With rev-vdW-DF2, we obtain for the reaction RhO(CH2CHCHCH2)* → RhO* + CH2CHCHCH2* on Rh(100) a Rh-C distance in the transition state (breaking bond) of 2.95 Å, a magnitude of the transition state's imaginary frequency (rigid slab) of 114 cm-1, a net Bader charge on the adsorbate in the transition state of -0.74 e and a zero-point correction to the forward barrier of -0.04 eV.
With rev-vdW-DF2, we obtain for the Rh(CH2CHCH2)(CO)2* → Rh(CO)2* + CH2CHCH2* step on a mixed Al/Rh-terminated RhAl(110) slab carrying 5.9 co-adsorbed CH3 per nm² (1.01 nm² cell) (remark: the barrier may be too high, as the path starts above the reactants' lowest state; the layer rearranges into a higher form than its reference, and a lower one may exist; the saddle is mainly another motion than the bond's breaking) a Rh-C distance in the transition state (breaking bond) of 2.65 Å, a magnitude of the transition state's imaginary frequency (rigid slab) of 133 cm-1, a net Bader charge on the adsorbate in the transition state of -1.44 e and a zero-point correction to the forward barrier of -0.06 eV.